Compound	Symmetry	Case	Functional	Result
rhombohedral BaPdNiGa	R3m	-	DFT (r2SCAN)	cell parameter a 4.312 Å; c-axis length 16.68 Å
Ru2IrCuAl4	P4/mmm	neutral Ir vacancy, 32-atom cell, from the pure elements	DFT (r2SCAN)	defect formation enthalpy ΔHf 2.12 eV
WAlO4	C2/m	P substituting for O (site 1 of 3), 4.17% P	DFT-PBEsol	total spin magnetic moment of the cell 1 μ_B; maximum local spin moment 0.187 μ_B
NbPtCu	-	(11-20)-oriented film, about 9 Å thick, with lithium in place of the outermost copper	hybrid DFT (HSE06)	calculated band-gap energy 0.00 eV